At the a mean-field microkinetic model on r2SCAN+rVV10//rev-vdW-DF2 (worse than guessing on published processes) level, thermal ALD of Cu on Cu(111) from [CuCl]3, then NH3 (doses: 10 Pa for 2 s then 100 Pa for 10 s, with 5 s purges) (remark: this model missed its lab check; growth may be false or begin too cold, as the functionals may put it too far downhill; no growth of Cu; that may be false, as this functional puts deposition too far uphill; not yet steady) shows a net Cu growth per cycle (300 °C) of 0.0058 atoms/nm².